| Formula | Symmetry | Case | Method | Remark | ΔE$_{sub}$ [eV] |
|---|---|---|---|---|---|
| Ir$_{3}$NiSi$_{2}$ | #115 | As replacing Si, site fraction 1/8 | PET-OMat-S (machine-learned potential) | - | 1.23 |
| ordered Sn$_{0.125}$Si$_{0.375}$Ge$_{0.5}$ | #42 | In replacing Sn, site fraction 1/4 | MACE-MPA-0 (machine-learned potential) | - | 0.39 |
| MgMoN2 | P63/mmc | Ca substituting for Mg, 1 in 8 | DFT-PBEsol | - | 0.22 |
| Zr2AuAg | I4/mmm | Cd substituting for Au, 1 in 8 | MACE-MPA-0 (machine-learned potential) | - | 0.86 |
| Co3NiAs3S5 | R3 | Zn substituting for Co, 1 in 6 | GAM | doubtful: it includes the strain energy of another functional's geometry | -0.21 |
| Ga2Al2P3Sb | Pm | Te substituting for Sb, 1 in 4 | SCAN | doubtful: it includes the strain energy of another functional's geometry | 0.53 |
| Ca$_{2}$Rh$_{4}$NiB$_{4}$ | #69 | Zr replacing Ca, site fraction 1/8 | DFT-HSE06 | - | 0.64 |
| CoFe | #187 | Ni replacing Fe, site fraction 1/18 | PET-OMat-S (machine-learned potential) | - | -0.36 |
| ordered In$_{0.5}$Ga$_{0.5}$N | #6 | Zn replacing Ga (site 2 of 3), site fraction 1/6 | DFT-HSE06 | doubtful: it includes the strain energy of another functional's geometry | 2.86 |
| ordered ZrS$_{1.5}$Te$_{0.5}$ | #12 | Br replacing S (site 2 of 3), site fraction 1/18 | PET-OMat-S+D3(BJ) (machine-learned potential) | - | -0.14 |
| Ni$_{2}$AuSn$_{4}$ | #166 | Pd replacing Au, site fraction 1/4 | optB88-vdW | doubtful: it includes the strain energy of another functional's geometry | -0.48 |
| SnSi$_{2}$N$_{4}$ | #6 | Cr replacing Si (site 3 of 4), site fraction 1/8 | DFT-PBEsol | - | 2.98 |
| Li$_{4}$SrAs$_{2}$ | #166 | Si replacing As, site fraction 1/14 | DFT-r2SCAN | - | 3.09 |
| InAl$_{2}$As$_{2}$Sb | #156 | Se replacing As (site 3 of 4), site fraction 1/12 | BEEF-vdW | doubtful: it includes the strain energy of another functional's geometry | 0.34 |
| MgTi3Co4 | R-3m | Ni substituting for Co (next to 6 Co, 1 Mg and 7 Ti), 1 in 16 | DFT-PBEsol | - | 0.11 |
| wolframite-type ScTaO$_{4}$ | - | Ge replacing Sc, site fraction 1/4 | vdW-DF3-opt2 | doubtful: it includes the strain energy of another functional's geometry | 7.09 |
| TiAl3-type Pd$_{3}$In | - | Au replacing In, site fraction 1/8 | r2SCAN+SOC | doubtful | 1.65 |
| H$_{2}$MnOCl$_{2}$ | #62 | N replacing O, site fraction 1/8 | DFT (LDA) | doubtful: it includes the strain energy of another functional's geometry | 3.03 |
| Zr$_{2}$Ni$_{2}$Si$_{3}$ | #11 | Ti replacing Zr (9-fold site), site fraction 1/8 | DFT-r2SCAN | - | 0.99 |
| MnAl12 | Im-3 | Ru substituting for Mn, 1 in 4 | DFT-HSE06 | - | -3.36 |
| Sr$_{2}$In$_{3}$ | #12 | Pb replacing In (site 1 of 3), site fraction 1/18 | DFT-r2SCAN | - | -0.23 |
| Ta$_{3}$PbS$_{6}$ | #193 | Nb replacing Ta (site 1 of 2), site fraction 1/12 | DFT-HSE06 | doubtful: it includes the strain energy of another functional's geometry | -0.12 |
| Si | Ia-3 | Ni substituting for Si, 1 in 64 | GAM | - | 1.00 |
| ZrNiGe half-Heusler | - | B replacing Ge, site fraction 1/8 | r2SCAN+SOC | - | 3.04 |